Simulation summary

When Ga4AlP2BiSb2 (Cm) is calculated with TPSS (remark: doubtful: it includes the strain energy of another functional's geometry), the E_mix (ref. Ga4AlP2Sb3 and Ga4AlP2Bi3, both Cm) is 4.104 meV per atom.